1. Ta3Ga7 (C2/m): r²SCAN L* (CIELAB colour) 78, a* (CIELAB colour) -1, color parameter b* 1, CIELAB chroma C* 1
2. orthorhombic Sc2Ru5B4 (Pbam, no. 55): r²SCAN L* (CIELAB colour) 77, a* (CIELAB colour) -1, color parameter b* -1, CIELAB chroma C* 1